Computed values

compound & space group & case & experiment & theory & result \\
\hline
TiRhNiAl & P4mm, #99 & - & - & r²SCAN & (ρλ)_ab 13.02 10⁻¹⁶ Ω m²; ρλ figure of merit for c-axis transport 6.820 10⁻¹⁶ Ω m² \\
ordered Ga$_{0.5}$Al$_{0.5}$N & R3m, #160 & - & - & PBE & hole effective mass m$_h$* harmonically averaged over directions 0.476 m_0 \\
W$_3$Ta$_2$ & R$\bar{3}$m, #166 & - & Ta0.4W0.6 (alloy, Im-3m): resistivity = 22.5 μΩ cm (polycrystal, powder metallurgy, read from smoothed curve) & PBEsol & phonon-induced electrical resistivity parallel to the basal plane at 300 K 4.639 μΩ·cm; phonon-limited resistivity along the c axis at 300 K 5.376 μΩ·cm; EPC constant λ 0.174; electron MFP at 300 K 23.69 nm \\
ScGaAlN$_3$ & I4mm, #107 & - & - & PBEsol & V/N 9.8 Å³/atom \\
L12 ScAl$_3$ & - & -1.5% (110) biaxial strain & - & LDA & V/N 16.1 Å³/atom \\
YTiSn & P4/nmm & on the lattice of YTiGe & - & PBEsol & intrinsic resistivity at 300 K 48.6 μΩ·cm \\
B1 ScN & - & -3.6% (001) biaxial strain & - & r²SCAN & ΔE vs. the undeformed cell 49.77 meV per atom; mean in-plane normal stress in the tension-positive convention -21.25 GPa \\
CuAu-ordered GaAs$_{0.5}$P$_{0.5}$ & - & - & - & PET-OMAD-S (machine-learned potential) & transverse wave speed c$_T$ in a polycrystalline solid 2.929 km s⁻¹; Debye temperature Θ$_D$ from the average sound velocity 349.3 K \\
B3N2P & I-4m2 & - & - & PET-MAD-S 1.6 (machine-learned potential) & arithmetic mean of the Voigt and Reuss shear moduli 210.3 GPa; E$_{Hill}$ 493.6 GPa; C$_{11}$ 423.0 GPa; C$_{12}$ 72.79 GPa; C$_{13}$ 200.3 GPa; C$_{33}$ 559.3 GPa \\
CsCl-type RuSi & Pm-3m & - & a = 2.9 Å (α, CsCl type), density = 8.5 g/cm³ (β, B2) & PBEsol & lattice constant a 2.911 Å; ρ 8.698 g/cc; mean nearest-neighbor separation 2.521 Å; mean Ru–neighbor distance (8 nearest neighbors) 2.521 Å \\
RuCu2Al & Fm-3m & - & - & PBEsol & calculated electronic band gap 0.00 eV \\
zinc-blende ZnS & F$\bar{4}$3m, #216 & -3% (001) biaxial strain & unstrained ZnS (β, F-43m): band gap = 3.6 eV (0 K) & GW (G₀W₀@PBE) & calculated electronic band gap 3.40 eV \\
ZnO & F$\bar{4}$3m, #216 & - & band gap = 3.27 eV (zinc blende) & GW (G₀W₀@PBE) & calculated electronic band gap 1.81 eV \\
AlSb & F$\bar{4}$3m, #216 & at a pressure of 1 GPa & AlSb (ZnS type, F-43m) at ambient pressure: electron mobility = 200 cm²/(V s), hole mobility = 420 cm²/(V s) & PBEsol on HSE06 bands + SOC & directionally averaged electron mobility at 300 K 352.7 cm2/V·s; hole mobility at 300 K averaged over x, y and z 485.3 cm2/V·s \\
PbTiO$_3$ & P4mm, #99 & - & - & r²SCAN & hole effective mass m$_h$* harmonically averaged over directions 0.513 m_0 \\
SnF4 & I4/mmm & - & - & LDA & calculated electronic band gap 3.26 eV \\